Within r2SCAN, Ir8K24O33 (space group No. 38) is found to have a crystal density of 4.35 g cm⁻³, an energy relative to competing phases of 5 meV/atom and a cohesive energy of the solid of 4.01 eV/atom.
O8ReTcTl (space group No. 2) was studied in r2SCAN+rVV10, where its crystal density equals 5.66 g cm⁻³, its energy relative to competing phases equals 29 meV/atom and its cohesive energy of the solid equals 5.07 eV/atom.
Sr3Nb4Zn10 (space group P-6m2) was studied in r2SCAN+rVV10, where its crystal density equals 5.89 g cm⁻³, its energy relative to competing phases equals 109 meV/atom, its cohesive energy of the solid equals 3.04 eV/atom and its DOS at the Fermi level equals 0.42 per eV per atom.
Within r2SCAN, Cd18N19Zr36 (space group No. 156) is found to have a crystal density of 7.30 g cm⁻³, an energy relative to competing phases of 39 meV/atom, a cohesive energy of the solid of 5.39 eV/atom and a DOS at the Fermi level of 0.39 per eV per atom.
Within r2SCAN, TlLu7Ge4O20 (space group P-1) is found to have a crystal density of 7.68 g cm⁻³, an energy relative to competing phases of 29 meV/atom and a cohesive energy of the solid of 6.16 eV/atom.
Bi6GdGe5SbTe14 (space group No. 8) was studied in r2SCAN+rVV10, where its crystal density equals 7.11 g cm⁻³, its energy relative to competing phases equals 66 meV/atom and its cohesive energy of the solid equals 3.14 eV/atom.
Ni3Pr3Sb4 (space group No. 220) was studied in r2SCAN, where its crystal density equals 7.91 g cm⁻³, its energy relative to competing phases equals 62 meV/atom and its DOS at the Fermi level equals 0.75 per eV per atom.
Within r2SCAN, AgGeMgNaO4 (space group No. 7) is found to have a crystal density of 4.47 g cm⁻³, an energy relative to competing phases of 31 meV/atom and a cohesive energy of the solid of 4.46 eV/atom.
Within PBEsol, ThRuZnH2 (space group P63/mmc) is found to have a crystal density of 10.25 g cm⁻³ and a DOS at the Fermi level of 0.58 per eV per atom.
As2Nb6S7 (space group No. 8) was studied in r2SCAN, where its crystal density equals 5.69 g cm⁻³, its cohesive energy of the solid equals 5.40 eV/atom and its DOS at the Fermi level equals 0.156 per eV per atom.
BaC2Si4ThW4 (space group No. 123) was studied in PBEsol, where its crystal density equals 10.48 g cm⁻³, its energy relative to competing phases equals 77 meV/atom and its DOS at the Fermi level equals 0.42 per eV per atom.
BaScSi3 (space group No. 191) was studied in r2SCAN+rVV10, where its crystal density equals 3.75 g cm⁻³, its energy relative to competing phases equals 213 meV/atom, its cohesive energy of the solid equals 4.60 eV/atom and its DOS at the Fermi level equals 0.56 per eV per atom.
Ge2MoN4 (space group No. 194) was studied in r2SCAN, where its crystal density equals 6.15 g cm⁻³ and its cohesive energy of the solid equals 5.00 eV/atom.
Within r2SCAN, AlTi36N40 (space group P-4) is found to have a crystal density of 5.12 g cm⁻³, an energy relative to competing phases of 9 meV/atom, a cohesive energy of the solid of 6.61 eV/atom and a DOS at the Fermi level of 0.33 per eV per atom.
BaIrGa3 (space group Imma) was studied in r2SCAN, where its crystal density equals 8.06 g cm⁻³, its energy relative to competing phases equals -1 meV/atom, its cohesive energy of the solid equals 4.13 eV/atom and its DOS at the Fermi level equals 0.27 per eV per atom.
Within PBEsol, C4Hf3Nb (space group No. 194) is found to have a crystal density of 11.81 g cm⁻³, an energy relative to competing phases of 55 meV/atom and a DOS at the Fermi level of 0.21 per eV per atom.